Calculated properties

optB88-vdW//rev-vdW-DF2 predicts that C₂H₄(ads) → 2 CH₂(ads) on Al₃Ti(110) with Al termination (remark: the same calculation in rev-vdW-DF2 missed its lab check) has an activation barrier relative to the adsorbed reactant of 1.25 eV and an apparent activation barrier, referenced to the gas-phase reactant of 0.75 eV. harmonic transition-state theory on rev-vdW-DF2 predicts that the reaction C2H2* → 2 CH* on Ir(111) precovered with 15.5 Zn per nm² (1.03 nm² cell) (remark: this method missed its lab check on clean surfaces' barriers; the saddle has no imaginary mode on a rigid slab) has a 200 °C forward rate constant, log10(k/s⁻¹) of -9.9, a 300 °C forward rate constant, log10(k/s⁻¹) of -5.9, a 400 °C forward rate constant, log10(k/s⁻¹) of -3.1, a log₁₀(k_−1/s⁻¹), reverse step, per site with θ = 1 for each reacting adsorbate, T = 300 °C of 9.9 and a log10 of the fraction of gas-phase collisions with the surface that lead to reaction at 300 °C of -16.3. DFT (r2SCAN) predicts that the tetragonal P42/nmc phase of Hf₀.₅Zr₀.₅O₂ with Al (12.5% of cation sites) and Ti (6.25% of cation sites), charge-balanced by vacancies on 3.12% of the O sublattice (stress-free, one quasi-random Hf13Zr13Al4Ti2O62 cell) (remark: the same calculation in r2SCAN+rVV10 missed its lab check; the tetragonal cell is distorted, and is tetragonal only on average) has a mean strain-clamped static permittivity, electronic plus ionic of 30.2, a lowest principal clamped static permittivity ε^S of 18.4, an intermediate principal value of the clamped static dielectric tensor of 33.0 and a largest principal static dielectric constant at fixed strain of 39.3. DFT (r2SCAN) gives the Σ93 (825)[11-2] symmetric tilt grain boundary in fcc Rh (remark: not checked against measurements) a work of separation into two free surfaces of 3.88 J m-2. DFT (r2SCAN) gives an In atom (neighbours O at 2.03, 2.08, 2.18 and 2.23 Å; H at 1.94 Å; nearest metal In at 3.06 Å; 1.94 Å from the defect) at an O vacancy holding one H (charge +1; as H on metal; the missing O was bonded to 4 In; nearest metals In at 2.2 Å, In at 2.3 Å, In at 2.5 Å, In at 2.5 Å and Ga at 3.5 Å) in low-density a-InGaZnO₄ (ρ = 5.53 g/cm³) (remark: such values missed their lab check, which had only other elements; a learned potential made the glass) a ¹¹⁵In quadrupole coupling C_Q (eQV_zz/h) of -239 MHz and an asymmetry parameter η of the electric field gradient tensor of 0.85. ωB97M-V//ωB97X-D3(BJ) gives the gas-phase dissociation MnCpF⁺ → MnF + Cp⁺ (remark: not checked against measurements) a dissociation energy at 0 K of 3.46 eV. DFT (r2SCAN) predicts that a Ga atom (bonded to 4 O; 3.90 Å from the defect) at interstitial H (charge -1; as H on metal; nearest metals Zn at 1.7 Å, In at 1.8 Å, In at 2.7 Å, Zn at 3.3 Å and In at 3.4 Å) in amorphous mixed oxide of indium, gallium and zinc in the atomic proportions 1:3:6 (remark: such values missed their lab check; a learned potential made the glass; usually not the lowest form at this charge; the sign means little, as η is near 1) has a nuclear quadrupole coupling constant C_Q of ⁷¹Ga of -24.3 MHz and an asymmetry parameter η of the electric field gradient tensor of 0.95. r2SCAN ΔSCF on r2SCAN+rVV10 geometries predicts that a Zn atom (bonded to 2 Cl, and to 2 O of the surface) of intact adsorbed ZnCl2 on α-cristobalite SiO₂(101) slab with single (Q3) silanols at a coverage of 4.9 nm⁻² (coverage 0.61 per nm²) (remark: its lab check passed, but had no case like this; its calibration, in a metal, may not carry over) has a Zn 2p3/2 BE (vs. E_vac of the adsorbate-free surface, one-point calibration to experiment) of 1028.31 eV.